Simulation summary

hexagonal Zr2Pt2GaAl [P-6m2, No. 187], mercury substituting for gallium (HgGa), 1 in 6; rVV10; density of states within about 0.4 eV of the Fermi level 0.647 states/eV per atom
cubic SrIrSi [P213, No. 198], germanium substituting for silicon (GeSi), 1 in 8; LDA; density of states within about 0.4 eV of the Fermi level 0.593 states/eV per atom
tetragonal Ni4AuGa3 [P4/mmm, No. 123], neutral gold on the gallium site (AuGa) (site 1 of 3), 32-atom cell; optB88-vdW; density of states within about 0.4 eV of the Fermi level 0.478 states/eV per atom
monoclinic Ta3Te2Se4 [Cm, No. 8]; HSE12; density of states within about 0.4 eV of the Fermi level 0.250 states/eV per atom
α-chromium, substitutional lead atom (PbCr), 1 in 32; PBEsol; density of states within about 0.4 eV of the Fermi level 0.765 states/eV per atom
tetragonal Y2Ru3RhSi4 [P-4m2, No. 115], neutral interstitial silicon (Si_i), 30-atom cell; r2SCAN; density of states within about 0.4 eV of the Fermi level 0.400 states/eV per atom
Ca6Zn5Sn [Immm], neutral C interstitial, 24-atom cell; r²SCAN+D3(BJ)-ATM; density of states within about 0.4 eV of the Fermi level 0.458 states/eV per atom
rhombohedral Pt5Cu3 [R-3m, No. 166]; AM05; density of states within about 0.4 eV of the Fermi level 0.787 states/eV per atom
orthorhombic Y8RuIrSe6 [Immm, No. 71]; PBEsol; density of states within about 0.4 eV of the Fermi level 0.575 states/eV per atom; energy of mixing from Y4IrSe3 and Y4RuSe3 in the Cmmm structure 1.297 meV/atom
orthorhombic TiMo3Se6Te2 [Imm2, No. 44], phosphorus substituting for selenium (PSe) (next to 3 Mo), 1 in 12; HSE06+D3(BJ); density of states within about 0.4 eV of the Fermi level 0.302 states/eV per atom
tetragonal YNiP2 [I-4m2, No. 119], selenium substituting for phosphorus (SeP), 1 in 18; PBEsol; density of states within about 0.4 eV of the Fermi level 0.307 states/eV per atom
rhombohedral CaIrGaAl [R3m, No. 160], neutral aluminum vacancy defect (VAl), 52-atom cell; r2SCAN; density of states within about 0.4 eV of the Fermi level 0.398 states/eV per atom
rhombohedral Ti2Si2MoC5 [R3m, No. 160], neutral titanium on the silicon site (TiSi) (site 2 of 2), 40-atom cell; r2SCAN; density of states within about 0.4 eV of the Fermi level 0.299 states/eV per atom
cubic InCr4NiSe8 [F-43m, No. 216]; r2SCAN; density of states within about 0.4 eV of the Fermi level 0.173 states/eV per atom; spin polarisation near the Fermi level -41.65 %; largest spin moment on one atom 3.066 μB
tetragonal Ti5MoCu2 [I4/mmm, No. 139], neutral copper vacancy defect (VCu), 32-atom cell; HSE06; density of states within about 0.4 eV of the Fermi level 0.950 states/eV per atom
TaMoRu3Pt3 [P-6m2], Cu substituting for Pt, 1 in 9; PBEsol; density of states within about 0.4 eV of the Fermi level 0.617 states/eV per atom